## RbK2I3 [P-3m1], neutral I vacancy (next to 3 K and 3 Rb), 24-atom cell, from the pure elements
MS0 results
remark: doubtful: it includes the strain energy of another functional's geometry
E_form: 3.78 eV

## BaCaLa [P4/nmm], neutral calcium antisite on the lanthanum site (Ca_La), 24-atom simulation cell, with respect to the elemental phases
PBEsol results
E_form: 0.17 eV

## Ba₄InGa₃Bi₄ [P3m1]
r2SCAN results
average electron effective mass: 0.33 m0

## Li3AlGa2O6 [C2/m], Pb substituting for Li (site 2 of 2), 1 in 12
r2SCAN results
computed largest energy gap near the Fermi level: 3.770 eV
computed HOMO-LUMO energy gap ΔE_HL: 0.000 eV

## HfTiO4 [Pnc2]
PBEsol results
unit cell dimension a: 5.011 angstrom
lattice constant b: 4.755 angstrom
c: 5.630 angstrom

## La₉InAl₂ [P4/mmm]
r2SCAN results
DOS within ~0.4 eV of E_F: 1.158 states/eV per atom

## InAl₅AsSb₅ [P3m1], lead substitutional on aluminum (Pb_Al) (site 1 of 5), 1 in every 20 substituted
LDA results
remark: doubtful
net magnetic moment of the simulation cell (spin only): 0.270 Bohr magnetons
largest atomic spin magnetic moment: 0.031 Bohr magnetons

## CuAu-ordered CuInS₂, lead substitutional on indium (Pb_In), 1 in every 8 substituted
r2SCAN results
unit cell dimension a: 3.972 angstrom
c: 5.481 angstrom
average distance from the dopant site to its 4 nearest neighbors: 2.717 angstrom
ΔV/V (per-atom volumes): 1.872 %

## Mg₂AlGa₃S₄Se₄ [P1]
PBEsol results
transverse sound velocity v_t of the polycrystalline aggregate: 2.331 km/s
Θ_D (elastic): 270.3 K

## Li₅CuO₄ [C2/m]
GW (G0W0 from r2SCAN) results
computed band gap: 3.37 eV

## RbTlAu2I4 [I222], (001) surface, 13.0 Å film
r2SCAN results
CBM depth below vacuum: 3.20 eV

## Ru₃Pt₄NiAl₄ [Cm], gold substitutional on platinum (Au_Pt) (next to 3 Al and 5 Ru), 1 in every 12 substituted
r2SCAN results
unit cell dimension a: 6.785 angstrom
lattice constant b: 3.912 angstrom
c: 15.34 angstrom
average distance from the dopant site to its 8 nearest neighbors: 2.691 angstrom
ΔV/V (per-atom volumes): 0.532 %

## ordered Hf₂.₅Zr₀.₅Co [Cm]
LDA results
DOS within ~0.4 eV of E_F: 1.192 states/eV per atom

## V₆Au [R3̄], (101̄0) face, film thickness 9.7 Å
PET-OMAD-S (machine-learned potential) results
E_surf: 2.29 J/m²

## Ti2NbSn [Cmcm], (001) surface, 9.4 Å film
PBEsol results
E_vac − E_F: 4.41 eV

## Ca₂PdCuAl₄ [Amm2], (010) face, film thickness 6.2 Å
r2SCAN results
mean NN distance: 2.641 angstrom
slab thickness between the outermost nuclei: 4.173 angstrom
minimum nearest-neighbour distance: 2.504 angstrom

## Ti2Ta2Ge3Si5 [C2]
r2SCAN+SOC results
DOS within ~0.4 eV of E_F: 0.297 states/eV per atom

## PdNb₂S₆ [C2/m], neutral sulfur-site vacancy (V_S) (site 1 of 3), calculated in a cell of 27 atoms
r2SCAN+rVV10 results
DOS within ~0.4 eV of E_F: 0.283 states/eV per atom

## NiNbO₄ [C2/m], (001) face, film thickness 18.4 Å
PBEsol results
net spin moment: 0.07 Bohr magnetons per atom

## In₅AlAs₆ [R3], neutral interstitial copper atom (Cuᵢ), calculated in a cell of 24 atoms
HSE06 results
computed largest energy gap near the Fermi level: 0.581 eV
computed HOMO-LUMO energy gap ΔE_HL: 0.000 eV

## GaTeSiAs [P3m1], 2D sheet, 3-layer-thick film
vdW-DF-C09 results
remark: doubtful
IP: 5.24 eV

## Mo₃Ir [Pm3̄n], lithium substitutional on iridium (Li_Ir), 1 in every 8 substituted
r2SCAN results
remark: doubtful
energy of substitution: 1.50 eV

## Au₅In [P2/m]
r2SCAN results
unit cell dimension a: 4.156 angstrom
lattice constant b: 4.146 angstrom
c: 6.612 angstrom
density: 16.82 g/cm³
mean NN distance: 2.914 angstrom
conventional unit cell angle β: 107.7 °

## HfZrCS [P6̄m2], nitrogen substitutional on carbon (N_C), 1 in every 8 substituted
vdW-DF-cx results
DOS within ~0.4 eV of E_F: 0.245 states/eV per atom